1. OsTe2 (space group Pa-3), compare: structure: LDA against the same structure relaxed again total energy in the local density approximation minus that of the lower structure in the attempt's report -5 meV/atom